Calculated properties

Within r2SCAN, Sb on Si's site next to a vacancy of Si in 4H-SiC [P63mc] (in the lowest form on its migration path) (remark: a rival form or path lies close; not checked against measurements) is found to have a V_rel (q = -2, EF = VBM) of 12.0 Å^3 and a V_rel (q = -2, EF = CBM) of 11.3 Å^3.

Within PBEsol on r2SCAN+rVV10 geometries, an M-phase (P21/c) HfO2 (111) film with 10 layers of metal ions and vacuum on both sides (adsorbate-free) (remark: not checked against measurements) is found to have a surface energy per unit area (mean of both faces) of 1.40 J m-2, a relative energy with the bulk monoclinic (P21/c) phase set to zero of 212.3 meV per cation and a size of the vacuum-level shift from one face to the other of 0.00 eV.